## amorphous ternary oxide containing gallium and zinc in a mole ratio of 1 to 2, Zn atom (bonded to 5 O; to 4 O without the defect; 3.97 Å from the defect) at an O vacancy (charge 0; the missing O was bonded to 1 Ga and 3 Zn; nearest metals Ga at 1.4 Å, Zn at 1.6 Å, Zn at 2.2 Å, Zn at 2.3 Å and Zn at 3.2 Å)
HSE06 on r2SCAN geometries results
remark: such values missed their lab check; a learned potential made the glass
quadrupole coupling C_Q of ⁶⁷Zn: 14.2 MHz